Calculated properties

| Compound | Space group | System | Theory | Result |
|---|---|---|---|---|
| Ti$_{6}$MoCo$_{5}$ | Cmmm | (010) surface plane, 12.5 Å film | hybrid DFT (HSE06) | density of states within about 0.2 eV of the Fermi level 0.398 states/eV per atom |
| BaPdS6 | P-1 | - | DFT (PBEsol) | volume 28.4 Å³/atom |
| RuIr$_{3}$Si$_{2}$ | Pmc2$_{1}$ | Fe dopant on an Ir site (next to 6 Ir, 2 Ru and 5 Si), 1 in 12 | DFT (PBEsol) | density of states within about 0.4 eV of the Fermi level 0.597 states/eV per atom; spin polarisation near the Fermi level -7.50 %; net spin moment of the cell 1.303 μB; largest spin moment on one atom 1.218 μB |
| SnHfNb2S8 | P2/m | - | HSE03 | density of states within about 0.4 eV of the Fermi level 0.361 states/eV per atom |